DFT results

PtCu3Zn4 in Pmma, Al substituting for Zn (site 2 of 2), 1 in 16
functional: r2SCAN meta-GGA
density of states N(E) averaged over approximately EF ± 0.4 eV: 0.280 states/eV per atom

Ba2 O3 Zn1 in C2/c
functional: r2SCAN+rVV10
theoretical largest gap near EF: 3.440 eV
theoretical gap between the highest occupied and lowest unoccupied levels: 3.440 eV

Hf1 Si1 Ta1(100) surface in P4/nmm, 9.5 Å film
functional: DFT-LDA
remark: doubtful: it includes the strain energy of another functional's geometry
surface energy γ: 2.93 J m-2

Cl1 H4 In1 Na2 O4 in P4/nmm
functional: PBE0
theoretical energy band gap: 5.91 eV

Ge1 O4 Ti1, (100)-oriented film, about 9 Å thick (on the ordered crystal's own axes), with Hf for the outermost Ti
functional: TM
ionization potential (IP): 6.32 eV

MgCo4Ga3 in R-3m, Si substituting for Ga (8-fold site), 1 in 12
functional: MACE-MPA-0 (machine-learned potential)
energy of substitution: -0.67 eV

Ir1 Sb2(001) surface in P21/c, 6.1 Å film
functional: CHGNet 0.3.0 (machine-learned potential)
surface energy γ: 0.32 J m-2

Rb2SiAs2 in Ibam, neutral Si interstitial, 30-atom cell, from the pure elements
functional: GGA-PBEsol
energy of formation: 1.84 eV

Rb2Na3Br5 in C2/m, (010) surface, 4.5 Å film
functional: DFT-LDA
E_vac − E_CBM: 1.38 eV

Ge2 In4 Sr3(110) surface in C2/m, 8.6 Å film
functional: HSE06 hybrid DFT
theoretical energy band gap: 0.00 eV

Mn2 Si1 Ta1 in Fm-3m, gallium substituting for silicon, 1 in 8
functional: HSE06 hybrid DFT
remark: doubtful: the cells may be in different spin or electronic states, so their differences needn't come from the stated change
density of states N(E) averaged over approximately EF ± 0.4 eV: 0.242 states/eV per atom
maximum spin magnetic moment on a single atom: 0.817 μB

Al1 Co1 Ru1 Ti1(110) surface in F-43m, 4.2 Å film
functional: GGA-PBEsol
remark: doubtful
density of states N(E) averaged over approximately EF ± 0.2 eV: 0.846 states/eV per atom

ordered In0.5Ga0.5P(010) surface in Pmc21, 13.9 Å film
functional: HSE06 hybrid DFT
surface energy γ: 0.68 J m-2

Ni3 Rh1(100) surface in Pmmn, 8.2 Å film
functional: r2SCAN+rVV10
magnetic moment per atom: 0.90 μB per atom

Cu2 Ge1 Sn1 Y2(11-20) surface in P3m1, 8.7 Å film
functional: DFT-LDA
remark: doubtful
density of states N(E) averaged over approximately EF ± 0.2 eV: 0.364 states/eV per atom

SrMgPd2 in R-3m, (11-20) surface, 9.0 Å film
functional: HSE06 hybrid DFT
remark: doubtful
density of states N(E) averaged over approximately EF ± 0.2 eV: 0.319 states/eV per atom

Ag1 Hg2 In1 Te4 in I-42m, bismuth substituting for tellurium, 1 in 16
functional: DFT-LDA
remark: doubtful: it includes the strain energy of another functional's geometry
energy of substitution: 1.10 eV

Bi6 Ca1 La1 in P4/mmm, silicon substituting for bismuth (next to 8 Bi and 4 Ca), 1 in 24
functional: HSE06 hybrid DFT
density of states N(E) averaged over approximately EF ± 0.4 eV: 0.486 states/eV per atom

Pt3 Si1 in C2/m, silver substituting for platinum (site 2 of 3), 1 in 24
functional: r2SCAN meta-GGA
density of states N(E) averaged over approximately EF ± 0.4 eV: 0.294 states/eV per atom

rock-salt MgSe, niobium substituting for magnesium, 1 in 16
functional: HSEsol
theoretical largest gap near EF: 1.241 eV
theoretical gap between the highest occupied and lowest unoccupied levels: 1.170 eV
total spin magnetic moment of the cell: 3 μB
maximum spin magnetic moment on a single atom: 2.039 μB
lab value: undoped MgSe (zinc blende, F-43m): band gap = 4.05 eV (300 K)

La2Rh2Au in P4/mbm, neutral Au vacancy, 30-atom cell, from the pure elements
functional: HSE06 hybrid DFT
remark: doubtful: it includes the strain energy of another functional's geometry
energy of formation: 1.89 eV

Ca1 Cu2 Ga4 Y1(110) surface in Amm2, 5.3 Å film
functional: GGA-PBEsol
remark: doubtful
density of states N(E) averaged over approximately EF ± 0.2 eV: 0.603 states/eV per atom

Cu1 O3 Sr2 in Immm, bismuth substituting for copper, 1 in 5
functional: N12
remark: doubtful: it includes the strain energy of another functional's geometry
energy of substitution: 0.73 eV

NbMoCoAl9 in P312, neutral Al vacancy (site 3 of 4), 36-atom cell
functional: HSE06 hybrid DFT
density of states N(E) averaged over approximately EF ± 0.4 eV: 0.305 states/eV per atom
spin polarisation near the Fermi level: 13.50 %
total spin magnetic moment of the cell: 6.308 μB
maximum spin magnetic moment on a single atom: 1.930 μB

H1 Rh1 S2 in Pmn21, freestanding sheet, 1 layer
functional: DFT-LDA
heat of formation: -0.53 eV/atom

Cd3 Hg1 S2 Se2 in R3m, indium substituting for mercury, 1 in 4
functional: PET-MAD-S 1.6 (machine-learned potential)
energy of substitution: -0.96 eV

Ru3PtNi3Ge4 in P3m1, neutral Ge vacancy (8-fold site), 33-atom cell, from the pure elements
functional: HSE06 hybrid DFT
remark: doubtful: it includes the strain energy of another functional's geometry
energy of formation: 3.23 eV

F1 Tl1, (010)-oriented film, about 9 Å thick, with K for the outermost Tl
functional: GW (G0W0 from r2SCAN)
remark: doubtful
theoretical energy band gap: 6.31 eV

Ag1 Pd1 S4 V2(11-20) surface in P-3m1, 4.7 Å film
functional: r2SCAN+rVV10
density of states N(E) averaged over approximately EF ± 0.2 eV: 0.700 states/eV per atom

Y2CdSe4 in I41/amd, S substituting for Se, 1 in 16
functional: N12
remark: doubtful: it includes the strain energy of another functional's geometry
energy of substitution: -0.27 eV

TiSi2-type RuAl2, tellurium substituting for ruthenium, 1 in 8
functional: SevenNet-0 (machine-learned potential)
energy of substitution: 3.43 eV

IrSbP in P21/c, (001) surface, 11.5 Å film
functional: rVV10
work function: 4.85 eV